* Sc3Ni6Ge2 in Im-3m: r2SCAN+rVV10 ΔHf -0.61 eV per atom
* Mg6GaSn2 in P-62m, (11-21) surface: RPBE hydrogen adsorption energy calculated with the RPBE functional -0.30 eV
* Al2Rh in Fm-3m, cubic: DFT (r2SCAN) density ρ 5.26 g/cm³, energy above the convex hull of competing phases 161 meV/atom, atomization energy per atom 4.93 eV per atom, electronic DOS g(EF) 0.47 per eV per atom
* Ti9Pb7O32 in Fmm2, orthorhombic, spin polarization neglected: hybrid DFT (HSE06) density ρ 6.99 g/cm³